Computed values

## ZrNbGe (space group I4/mmm)
DFT-PBEsol results
magnetic moment: 0.00 μB per atom

## Ba1 Cu4 O4 Sr1 (space group I-4m2)
r2SCAN+U results
shear modulus: 26 GPa
Young's modulus: 70 GPa

## Cd5 Mg3 N1 Sb1 (space group P4mm), wavelength: 800, thickness: 10
r2SCAN, from the optical spectrum results
plasma energy of the free electrons: 4.56 eV

## Ir1 Rh3 S6 (space group P-1)
r2SCAN+rVV10 results
bulk modulus: 174 GPa